Calculated properties

BaCaSeS (P1)
functional: PBEsol
formation energy from the elements: -2.08 eV per atom

thortveitite-type In2Si2O7
functional: LDA
formation energy from the elements: -2.55 eV per atom